Within r2SCAN, the Pd-Ga-Al compound Pd5GaAl2 (#55) is found to have a Re εr at 633 nm wavelength of -7.6 and an imaginary part of the dielectric function at 633 nm of 18.

Within r²SCAN+rVV10, Ba2AlSb2 (Ibam) is found to have a Re εr at 633 nm wavelength of 8.8 and an imaginary part of the dielectric function at 633 nm of 5.8.

Within r2SCAN, the Ba-Rh-Cu compound BaRh3Cu2 (#191) is found to have a Re εr at 633 nm wavelength of -13 and an imaginary part of the dielectric function at 633 nm of 23.

Ba2PdGa3Sn4 (P-4m2) was studied in r2SCAN, where its Re εr at 633 nm wavelength equals -1.4 and its imaginary part of the dielectric function at 633 nm equals 19.

Within r2SCAN, Mn2Ge (I4/mmm) is found to have a Re εr at 633 nm wavelength of 0.18 and an imaginary part of the dielectric function at 633 nm of 23.

the Pt-Cu-Ag compound PtCuAg2 (#25) was studied in r2SCAN, where its Re εr at 633 nm wavelength equals -7.3 and its imaginary part of the dielectric function at 633 nm equals 18.

platinum telluride (PtTe5) (#12) was studied in r²SCAN+rVV10, where its Re εr at 633 nm wavelength equals -21 and its imaginary part of the dielectric function at 633 nm equals 17.

Within r2SCAN, the In-Ga-Sn compound In2Ga2Sn (#12) is found to have a Re εr at 633 nm wavelength of -43 and an imaginary part of the dielectric function at 633 nm of 25.

Within r2SCAN, the Ti-In compound Ti3In (#223) is found to have a Re εr at 633 nm wavelength of -6.5 and an imaginary part of the dielectric function at 633 nm of 23.

the La-Pt-Ga compound La3Pt8Ga (#160) was studied in r2SCAN, where its Re εr at 633 nm wavelength equals 7.7 and its imaginary part of the dielectric function at 633 nm equals 23.

Within r2SCAN, the Ag-Zn-Ga compound Ag5Zn2Ga2 (#2) is found to have a Re εr at 633 nm wavelength of -22 and an imaginary part of the dielectric function at 633 nm of 19.

Al6C3N2 (R-3m) was studied in r2SCAN, where its Re εr at 633 nm wavelength equals 6.9 and its imaginary part of the dielectric function at 633 nm equals 0.21.